ZnMgO₂ (P3m1) by r2SCAN meta-GGA (remark: doubtful: it includes the strain energy of another functional's geometry) → enthalpy of formation -2.2 eV/atom